{"compound": "CH3CH2CHCH2 adsorbed on Ru(10-11)", "method": "optB88-vdW//rev-vdW-DF2", "remark": "the same calculation in rev-vdW-DF2 missed its lab check on binding energies", "adsorption Gibbs free energy ΔG_ads(T, p) at T = 200 °C and p = 10 Pa, harmonic approximation [eV]": -0.34, "adsorption Gibbs free energy ΔG_ads(T, p) at T = 300 °C and p = 10 Pa, harmonic approximation [eV]": -0.06, "adsorption Gibbs free energy ΔG_ads(T, p) at T = 400 °C and p = 10 Pa, harmonic approximation [eV]": 0.21}
{"compound": "MoO2Cl2 adsorbed on tetragonal MoSi2(110) with mixed Mo/Si termination", "method": "optB88-vdW//rev-vdW-DF2", "remark": "the same calculation in rev-vdW-DF2 missed its lab check on binding energies", "adsorption Gibbs free energy ΔG_ads(T, p) at T = 200 °C and p = 10 Pa, harmonic approximation [eV]": -2.28, "adsorption Gibbs free energy ΔG_ads(T, p) at T = 300 °C and p = 10 Pa, harmonic approximation [eV]": -1.99, "adsorption Gibbs free energy ΔG_ads(T, p) at T = 400 °C and p = 10 Pa, harmonic approximation [eV]": -1.69}
{"compound": "(CH3)3CNH2 on the (111) surface of iridium", "method": "r2SCAN+rVV10//rev-vdW-DF2", "remark": "the same calculation in rev-vdW-DF2 missed its lab check on binding energies", "adsorption Gibbs free energy ΔG_ads(T, p) at T = 200 °C and p = 10 Pa, harmonic approximation [eV]": -0.48, "adsorption Gibbs free energy ΔG_ads(T, p) at T = 300 °C and p = 10 Pa, harmonic approximation [eV]": -0.21, "adsorption Gibbs free energy ΔG_ads(T, p) at T = 400 °C and p = 10 Pa, harmonic approximation [eV]": 0.06}
{"compound": "AlF on the (111) surface of molybdenum", "method": "rev-vdW-DF2", "remark": "this method missed its lab check on binding energies", "adsorption Gibbs free energy ΔG_ads(T, p) at T = 200 °C and p = 10 Pa, harmonic approximation [eV]": -1.88, "adsorption Gibbs free energy ΔG_ads(T, p) at T = 300 °C and p = 10 Pa, harmonic approximation [eV]": -1.64, "adsorption Gibbs free energy ΔG_ads(T, p) at T = 400 °C and p = 10 Pa, harmonic approximation [eV]": -1.40}
{"compound": "AlHBr2 on the Al-terminated (110) surface of Al3Ti", "method": "rev-vdW-DF2", "remark": "this method missed its lab check on binding energies", "adsorption Gibbs free energy ΔG_ads(T, p) at T = 200 °C and p = 10 Pa, harmonic approximation [eV]": -0.79, "adsorption Gibbs free energy ΔG_ads(T, p) at T = 300 °C and p = 10 Pa, harmonic approximation [eV]": -0.52, "adsorption Gibbs free energy ΔG_ads(T, p) at T = 400 °C and p = 10 Pa, harmonic approximation [eV]": -0.26}
{"compound": "NO on the Si-terminated (111) surface of CoSi2", "method": "rev-vdW-DF2", "remark": "this method missed its lab check on binding energies", "adsorption Gibbs free energy ΔG_ads(T, p) at T = 200 °C and p = 10 Pa, harmonic approximation [eV]": -0.48, "adsorption Gibbs free energy ΔG_ads(T, p) at T = 300 °C and p = 10 Pa, harmonic approximation [eV]": -0.22, "adsorption Gibbs free energy ΔG_ads(T, p) at T = 400 °C and p = 10 Pa, harmonic approximation [eV]": 0.04}
{"compound": "H2O2 on the (111) surface of rhodium", "method": "rev-vdW-DF2", "remark": "this method missed its lab check on binding energies; some starts fell apart, so it may be short-lived", "adsorption Gibbs free energy ΔG_ads(T, p) at T = 200 °C and p = 10 Pa, harmonic approximation [eV]": 0.47, "adsorption Gibbs free energy ΔG_ads(T, p) at T = 300 °C and p = 10 Pa, harmonic approximation [eV]": 0.69, "adsorption Gibbs free energy ΔG_ads(T, p) at T = 400 °C and p = 10 Pa, harmonic approximation [eV]": 0.91}
{"compound": "Al(CH3CH(CH2)CH3)Cl2 adsorbed at the Al/Ni-terminated (110) face of NiAl", "method": "r2SCAN+rVV10//rev-vdW-DF2", "remark": "the same calculation in rev-vdW-DF2 missed its lab check on binding energies", "adsorption Gibbs free energy ΔG_ads(T, p) at T = 200 °C and p = 10 Pa, harmonic approximation [eV]": -0.53, "adsorption Gibbs free energy ΔG_ads(T, p) at T = 300 °C and p = 10 Pa, harmonic approximation [eV]": -0.25, "adsorption Gibbs free energy ΔG_ads(T, p) at T = 400 °C and p = 10 Pa, harmonic approximation [eV]": 0.03}
{"compound": "cyclo[CH2CH2CH2CH2CH2] adsorbed on Si-terminated C54-TiSi2(111)", "method": "rev-vdW-DF2", "remark": "this method missed its lab check on binding energies", "adsorption Gibbs free energy ΔG_ads(T, p) at T = 200 °C and p = 10 Pa, harmonic approximation [eV]": 0.74, "adsorption Gibbs free energy ΔG_ads(T, p) at T = 300 °C and p = 10 Pa, harmonic approximation [eV]": 0.97, "adsorption Gibbs free energy ΔG_ads(T, p) at T = 400 °C and p = 10 Pa, harmonic approximation [eV]": 1.19}
{"compound": "CH2CO on the (111) surface of nickel", "method": "r2SCAN+rVV10//rev-vdW-DF2", "remark": "the same calculation in rev-vdW-DF2 missed its lab check on binding energies", "adsorption Gibbs free energy ΔG_ads(T, p) at T = 200 °C and p = 10 Pa, harmonic approximation [eV]": -0.35, "adsorption Gibbs free energy ΔG_ads(T, p) at T = 300 °C and p = 10 Pa, harmonic approximation [eV]": -0.08, "adsorption Gibbs free energy ΔG_ads(T, p) at T = 400 °C and p = 10 Pa, harmonic approximation [eV]": 0.18}